DFT results

Crystal, Space group, Case, Method, Isomer shift against InSb (Sb) [mm/s], Quadrupole coupling (Sb) [mm/s], Field gradient Vzz (Sb) [×10²¹ V/m²], Field gradient's asymmetry (Sb)
Rb2USb2S6, C2/m, 121Sb Mössbauer spectrum, r2SCAN+rVV10, -8.72, 1.24, -2.84, 0.46
KNa2SbF6, R3, recoil-free γ-ray resonance absorption by antimony-121, r²SCAN, -7.49, 10.28, -23.4, 0.00
Ni5Sb, Cmme, recoil-free γ-ray resonance absorption by antimony-121, r²SCAN, 3.47, -1.47, 3.35, 0.31
Sc6SbAs2S3, C2/m, recoil-free γ-ray resonance absorption by antimony-121, r²SCAN, 1.43, -1.14, 2.60, 0.08
AgSbSCl2, Cmcm, recoil-free γ-ray resonance absorption by antimony-121, r2SCAN+rVV10, -7.69, -8.49, 19.4, 0.76
Pd6Au5Sb, Immm, recoil-free γ-ray resonance absorption by antimony-121, r²SCAN, 1.17, 3.97, -9.05, 0.58
BiZrSbO6, P-31c, recoil-free γ-ray resonance absorption by antimony-121, r²SCAN, 8.13, -1.22, 2.79, 0.00
Sr2RhSbO6, P21/c, recoil-free γ-ray resonance absorption by antimony-121, r²SCAN, 7.80, 0.29, -0.65, 0.96
Ca5Pd2Sb, I4/mcm, recoil-free γ-ray resonance absorption by antimony-121, r²SCAN, 1.11, -1.21, 2.76, 0.00
Y5Bi2Sb2, Cmce, recoil-free γ-ray resonance absorption by antimony-121, r2SCAN+rVV10, 1.54, -1.37, 3.12, 0.43
BaMgAgSb2, I-4m2, recoil-free γ-ray resonance absorption by antimony-121, r2SCAN+rVV10, 0.11, -9.45, 21.6, 0.53
La4SbSeS2, P2/m, 121Sb Mössbauer spectrum, r2SCAN+rVV10, 1.18, -0.19, 0.44, 0.50